Computed values

[PBE] monoclinic AgSbS₂ in C2/c: formation energy = -0.20 eV per atom [experimental value: AgSbS2 (phase not stated): formation enthalpy -0.267 eV/atom (298 K, EMF)]
[r2SCAN+rVV10] Si2O3ClF in Pmn21: formation energy = -2.83 eV per atom
[r2SCAN+U+rVV10] Bi2MnGaO6 in C2/c: formation energy = -1.71 eV per atom
[PBE] GdPt8 in R-3m: formation energy = -0.35 eV per atom
[r²SCAN] BaYCu2O5 in P4/mmm: formation energy = -2.12 eV per atom
[r²SCAN] NiSc in Pnma: formation energy = -0.45 eV per atom [experimental value: NiSc (phase not stated): formation enthalpy -89.3 kJ/mol, or -0.463 eV/atom (298 K, high temperature calorimetry)]
[r2SCAN+rVV10] SnBr2 in C2/m: formation energy = -0.82 eV per atom [experimental value: SnBr2 (Pnma): formation enthalpy -61.4 kcal/mol (298 K)]
[PBE] CrBaF₆ in R-3m: formation energy = -3.08 eV per atom
[r²SCAN] Ba₂Tl₂O₅ in Pnma: formation energy = -1.77 eV per atom
[r²SCAN] hexagonal AlYO₃ in P6₃/mmc: formation energy = -3.52 eV per atom [experimental value: AlYO3 (perovskite, Pnma): formation enthalpy -1813.4 kJ/mol, or -3.7589 eV/atom (298 K)]
[r²SCAN] CoBa₂F₆ in Fm-3m: formation energy = -3.48 eV per atom
[r²SCAN] BeB₂CN₄ in I-4: formation energy = -0.85 eV per atom
[r2SCAN+rVV10] Cd₂KBS₄ in I-42m: formation energy = -0.85 eV per atom
[r2SCAN+D4] Zr₃Te₄F₄ in P3m1: formation energy = -2.05 eV per atom
[PBE] RbMnCrF6 in Imma: formation energy = -2.63 eV per atom
[PBE] Ni₈MnSb in I4₁/a: formation energy = -0.06 eV per atom
[r²SCAN] Pd₂Os₄P₃ in I4/mmm: formation energy = -0.16 eV per atom
[r²SCAN] PaTc2Sn in Fm-3m: formation energy = -0.24 eV per atom
[r²SCAN] MgAl3 in Pm-3m: formation energy = 0.01 eV per atom
[r²SCAN] double perovskite PtMgLa₂O₆: formation energy = -2.75 eV per atom
[r²SCAN] LiAl2SbO6 in R-3: formation energy = -2.56 eV per atom
[r²SCAN] BaCa3O4 in Pm-3m: formation energy = -2.92 eV per atom
[PBE] Be₂Fe in Fd-3m: formation energy = -0.27 eV per atom
[r²SCAN] RuBiK₂O₆ in R-3: formation energy = -1.33 eV per atom